crystal & space group & system & method & remark & result \\
\hline
adsorbed N atom (N_ad) on free-standing monolayer 1T-PtS$_2$ & - & - & HSE & the same atoms are lower as another defect; such sites, shapes and spins missed their lab check & Bader net charge on nitrogen in charge state 0 -1.04 e; overall spin moment when the charge is -1 0.0 μ_B; minimum N–S distance for defect charge -1 1.60 Å; Bader net charge on nitrogen in charge state -1 -1.18 e \\
fcc Cu Σ5(310)[001] STGB (Ru on a host site at the boundary) & - & 1 Ru atom per 0.20 nm² of GB, loaded normal to the GB at 0 K, lateral dimensions fixed, 40-site bicrystal, minimum width 3.6 Å, GB spacing 12 Å, strain relative to the clean bicrystal length, tension positive & RPBE & - & σ$_n$ at ε = 14.25% 12.9 GPa; σ$_n$ at ε = 15% 13.1 GPa \\
inward hopping of N atoms at the Ti$_5$Si$_3$(0001) surface with Si/Ti termination & - & adsorbed nitrogen at 10.4 atoms per nm² (5 per cell), only the most loosely bound atom below the surface, moving from its most favorable site at most 2.15 Å deep to the most favorable one between 2.15 and 4.3 Å deep & BEEF-vdW on rescaled rev-vdW-DF2 geometries & not checked against measurements; metastable, as a structure with one of the layer's atoms under the surface lies lower; a lower minimum on the outer side makes the barrier from there higher; not the effective barrier, as the route passes a lower minimum that would trap the atom & energy of the saddle point relative to the starting site, without zero-point energy 2.33 eV \\
RuAl & Pm-3m & randomly placed Ge atoms on Al sites, 11.8 per 100 lattice sites, or 24% of the Al sites & GGA-PBEsol & - & d$_{min}$(Ge–Ge) 3.00 Å; shortest Ge–Al distance 2.92 Å; shortest Ge–Ru distance 2.49 Å; d$_{min}$(Al–Al) 2.89 Å; shortest Al–Ru distance 2.52 Å; d$_{min}$(Ru–Ru) 2.87 Å \\
elementary step (CH3)2NNH2* → N(CH3)2* + NH2* on Mo(110) at an F precoverage of 10.7 nm⁻² & - & simulation cell of 1.12 nm² in the surface plane & harmonic transition-state theory on RPBE//rev-vdW-DF2 & the layer has a lower arrangement that the search missed; the layer rearranges into a higher form than its reference, and a lower one may exist; any barrier to entering the layer is left out; may be too fast, as any rise to the separated fragments isn't counted & log10(reaction probability per collision from the gas) at 300 °C, site blocking by the layer ignored -4.2 \\
non-crystalline In–Ga–Zn oxide with [In]:[Ga]:[Zn] = 3:2:1 & - & In atom (bonded to 6 O at 2.14 to 2.28 Å), undefected host, quenched structure no. 7 & r²SCAN & such values missed their lab check, which had only other elements; a learned potential made the glass & indium-115 quadrupolar coupling C_Q -132 MHz; asymmetry parameter η of the electric field gradient tensor 0.79 \\
reaction Rh(C2H4)2(Cp)* → Rh(cyclo[CCHCHCHCH])(C2H4)2* + H* on Rh(100) & - & - & r²SCAN+rVV10//rev-vdW-DF2 & the same calculation in rev-vdW-DF2 missed its lab check; an adsorbate's ring lies on the surface, and has nearly left its metal; the barrier may be far too high, as the path may not begin at the reactant's lowest pose & forward barrier E$_a$,fwd, referenced to the adsorbed reactant 0.38 eV \\
amorphous indium gallium oxide with an atomic In:Ga ratio of 1:5 & - & Ga atom (bonded to 4 O; 3.85 Å from the defect) at an O vacancy (charge 0; the missing O was bonded to 1 In and 2 Ga; nearest metals Ga at 1.3 Å, Ga at 1.8 Å, In at 2.4 Å, Ga at 3.3 Å and Ga at 3.6 Å) & r²SCAN & such values missed their lab check; a learned potential made the glass & ⁷¹Ga quadrupolar coupling constant C_Q -16.9 MHz; asymmetry parameter η of the electric field gradient tensor 0.40 \\
Ni$_2$Al$_3$ & No. 164 & suspended (10$\bar{1}$0)-oriented film, 0.76 nm in thickness,, 7 atomic planes, top and bottom surfaces terminated by aluminum & r²SCAN & - & g(E$_F$), electronic density of states per atom at the Fermi level 0.245 states/(eV atom) \\
an O vacancy with added F near the interface of amorphous La2O3 on amorphous SiO2 & - & 6.1 Å into the amorphous La2O3 from interface 1 & HSE & one site in one model; a nearby site is lower; a lower state of another sort isn't counted; a lower structure may be missing; not checked against measurements & energy to release F to an interstitial site 5.2 Å into amorphous La$_2$O$_3$, Fermi level at the VBM of amorphous La$_2$O$_3$ 3.82 eV \\
monoclinic HfO2 & P21/c & Sn on Hf's site next to interstitial O, charge -1, spin 1/2, about C1 symmetry, nucleus: Hf with 7 O at 2.04 to 2.25 Å, 3.19 Å from the atom with the most spin & r²SCAN on HSE06 geometries & this charge is never the stable one & spin-up minus spin-down electron count in the atom's Voronoi cell -0.005 electrons \\
Ga_Al defect near the interface between amorphous Al$_2$O$_3$ and the amorphous InGa$_3$Zn$_2$O$_8$ beneath it & - & distance to interface 2 = 2.0 Å, in a-Al$_2$O$_3$, O coordination number 4 & HISS & one site in one model; the same calculation in HSE06 missed its lab check & E(+1/0) − E$_V$, with E$_V$ of amorphous InGa$_3$Zn$_2$O$_8$ 1.40 eV \\